First-principles data

Crystal & System & Functional & Remark & ΔE$_f$ (q = +1) from the H-terminated site [eV] & ΔE$_f$ (q = 0) from the H-terminated site [eV] & ΔE$_f$ (q = -1) from the H-terminated site [eV] \\
\hline
dangling bond of Si3≡Si• type near the Si(001)/SiO$_2$ interface & depth 0.8 Å in Si at interface 2, E$_F$ at the Si valence-band maximum, relative to isolated H$_2$ molecules & DFT-r2SCAN & one site in one model; not checked against measurements & 1.44 & 1.09 & 1.66 \\